| Formula | Space group | Theory | Result |
|---|---|---|---|
| tetragonal Br5Cs2IIn2 | I4, no. 79 | r²SCAN+rVV10 | magnetic moment 0.00 μB/atom |
| tetragonal LiPt2Al4 intermetallic | P4/mmm, no. 123 | PBE | density 7.68 g/cm³; energy above competing phases -14 meV/atom; cohesive energy 4.64 eV/atom; states at Fermi level 0.32 per eV per atom |
| CsK2Cd3P3 | P-62m | DD-RSH-CAM with spin-orbit coupling | computed excess of the least direct gap over the band gap by DD-RSH-CAM 0.10 eV |
| monoclinic PbHgF4 (lead mercury fluoride) | P2_1/m, no. 11 | LDA | volume 13.7 Å³/atom |